DFT results

RPBE//rev-vdW-DF2 gives the reaction MoCl* → Mo* + Cl* on Mo(110) an activation barrier relative to the adsorbed reactant of 0.14 eV.
r2SCAN+rVV10 with HSE06 band edges gives the point defect Cl_i in 1T-HfS2 (remark: a lower state may be missing) a lowest thermodynamically stable charge state of -1 e.
DFT-HSE06 predicts that monoclinic ZrO2 (P21/c) with compensating vacancies on 3.12% of the O sites and 12.5 cat.% Al successively filling adjacent cation planes perpendicular to the b axis of the polar phase (Zr28Al4O62 supercell, cell shape and volume relaxed to zero stress) (remark: not checked against measurements) has a calculated VBM–CBM gap (counting any defect levels) of 5.43 eV.
r2SCAN+rVV10 predicts that Ba-doped, O-deficient anatase TiO2 (1 Ba_Ti + 1 V_O in 12 f.u.) (stress-free, lowest-energy arrangement identified) (remark: this method missed its lab check; the rutile cell is probably only metastable; the rutile cell is partly reconstructed; the rutile cell can't hold a distortion that may lower it; the anatase cell is partly reconstructed; these methods wrongly put other TiO2 phases below rutile) has an energy with the rutile phase taken as zero of -125.7 meV per formula unit.
scalar-relativistic r2SCAN predicts that an isolated neutral Co–As atom pair (lowest electronic state found, positive when As carries the partial positive charge) has a dipole moment μ at an interatomic distance of 0.25 Å of -0.68 D, a dipole moment μ at an interatomic distance of 0.3 Å of 0.78 D, a dipole moment μ at an interatomic distance of 0.35 Å of 0.48 D, a dipole moment μ at an interatomic distance of 0.4 Å of 0.47 D, a dipole moment μ at an interatomic distance of 0.45 Å of 2.98 D and a dipole moment μ at an interatomic distance of 0.5 Å of 2.69 D.
r2SCAN+rVV10 + transition-state theory with a kT/h prefactor gives an O vacancy near the interface of amorphous Al2O3 on bixbyite In2O3(001) (5.2 Å into the amorphous Al2O3 from interface 1, total charge 0, reaction: the O vacancy + H2 → 2 H on its cations) (remark: one path at one site in one model; not checked against measurements) a base-10 logarithm of the zero-point-corrected forward rate in s⁻¹ at 125 °C of 2.9, a base-10 logarithm of the zero-point-corrected forward rate in s⁻¹ at 400 °C of 7.2, a log10 k_−1 (k_−1 in s⁻¹, reverse step, ZPE-corrected) at 125 °C of -15.8 and a log10 k_−1 (k_−1 in s⁻¹, reverse step, ZPE-corrected) at 400 °C of -3.8.
r2SCAN + Landauer transport gives Ti substituting for Al at the Σ3 (112)[1-10] symmetric tilt grain boundary in CsCl-type NiAl (2.49 solute atoms per nm²) (remark: this method missed its lab check on pure metals' clean boundaries; may not be converged) an additional specific resistance due to the solute of 0.267 fΩ m², an area-normalized resistance of 0.558 fΩ m², an average probability of electron reflection of 36.9 % and a Landauer conductance per unit area of 0.6610 ×10¹⁵ S/m².
HSE06 (partly with r2SCAN force constants) + T-matrix and Boltzmann transport predicts that the point defect Be_Zn in zinc-blende ZnSe (neutral, defect concentration 1 × 10²⁰ cm⁻³) (remark: the same calculation in r2SCAN missed its lab check; a lower structure may have been missed; this charge state may not be the stable one) has a LTC at 300 K with the defect modelled solely by its mass difference ΔM of 15.6 W/mK and a lattice thermal conductivity at 300 K with defect scattering from force-constant changes only of 16.0 W/mK.
ωB97X-D3(BJ) predicts that the product-side complex on the gas-phase ligand-exchange pathway from RuOF4 + Al(CH3)3 to RuO(CH3)F3 + Al(CH3)2F (singlet spin state) has an interatomic distance R(Ru-F) for the bond cleaved during the reaction of 2.24 Å, a bond order (Mayer) of the Ru–F bond broken on going from reactants to products of 0.32, an interatomic distance R(Al-C) for the bond cleaved during the reaction of 4.34 Å, a bond order (Mayer) of the Al–C bond broken on going from reactants to products of 0.00, a Ru–C distance (bond formed in the reaction) of 2.05 Å and a Ru-C Mayer bond order (bond formed by the reaction) of 1.01.
HSE06 on r2SCAN geometries gives an O atom (bonded to 2 In and 1 Ga; 3.07 Å from the defect) at interstitial H (charge -1; as H on metal; nearest metals In at 1.8 Å, In at 1.9 Å, Ga at 2.7 Å, Ga at 3.2 Å and In at 3.4 Å) in amorphous In-Ga-Zn oxide (In:Ga:Zn = 2:2:1) (remark: such values missed their lab check; a learned potential made the glass; usually not the lowest form at this charge) a ¹⁷O quadrupolar coupling constant C_Q of 5.55 MHz.
r2SCAN-D4//ωB97X-D3(BJ) predicts that the reaction Bi(SiH3)3(g) + e⁻ → Bi(SiH3)2⁺(g) + SiH3(g) + 2e⁻ (remark: not checked against measurements) has an E_th (thermochemical, 0 K) of 9.73 eV.
transition-state theory on r2SCAN+rVV10 predicts that the reaction [C5H7O2]* + MoCl5 → Cl* + [C5H7O2]MoCl4* at a full inhibitor layer of acetylacetone (enol) (bound by Hacac → C5H7O2* + ½ H2; 2.7 per nm²) on clean (0001) surface of cobalt (A = 1.47 nm², P = 10 Pa) (remark: not checked against measurements; each molecule is taken to wait as the bound ion; from a constrained structure, not a true saddle; the adsorbed precursor is ionized, so this holds only at about one per cell; the rate leaves out the wait in a deeper state, so may be far too fast; the top may be a constrained point on the way into the layer; with estimated vibrations) has a log10 of the forward prefactor in s⁻¹ at 400 °C, with the adsorbed state as the initial state of 12.5 and a log10 of the rate constant from the adsorbed state in s⁻¹ at 400 °C of -0.1.
DFT-r2SCAN predicts that an interstitial N2 in amorphous InGaZnO_x (In:Ga:Zn = 3:1:2) (charge 0, as an N2 molecule, with N bonded to In at 2.56 Å, and N bonded to no metal) (remark: a learned potential made the glass) has a d(N–N) of 1.095 Å, a highest harmonic vibrational frequency of the defect atoms (host fixed) of 2365 cm⁻¹ and an average net Bader charge on that N of -0.06 e.
optB88-vdW//rev-vdW-DF2 gives the elementary step Ti(C2H5)(CH3)Cl2(ads) + H(ads) → Ti(CH3)Cl2(ads) + C2H6(ads) on the Al-terminated (110) surface of Al3Ti (remark: the same calculation in rev-vdW-DF2 missed its lab check) a barrier height from the separately adsorbed reactants of 0.83 eV.
r2SCAN+rVV10 gives a shorted capacitor of polar (Pca21) Hf0.5Zr0.5O2 (001) between C-ended TiC(111) electrodes (8 cation planes thick, ordered alloy, rock-salt TiC strained to fit the film, single domain, polarization counted from cubic fluorite, planes counted from the interface that the polarization points away from) (remark: not checked against measurements; an electrode reconstructed; an interface reacted) a mean QTAIM charge of the cations in cation plane 7 of 2.66 e and a mean QTAIM charge of the cations in cation plane 8 of 2.50 e.
harmonic transition-state theory on rev-vdW-DF2 gives the reaction Rh(acac)* + O* → Rh(CH3C(O)CHC(CH2)O)* + OH* on Rh(211) (acac: acetylacetonate) (remark: this method missed its lab check on barriers) a log10 of the forward rate coefficient in s⁻¹ per surface site at 200 °C, for unit coverages of the reactants of 2.3, a log10 of the forward rate coefficient in s⁻¹ per surface site at 300 °C, for unit coverages of the reactants of 4.0, a log10 of the forward rate coefficient in s⁻¹ per surface site at 400 °C, for unit coverages of the reactants of 5.2 and a log10(k_rev/s⁻¹) at 300 °C, per site at unit coverages of -1.3.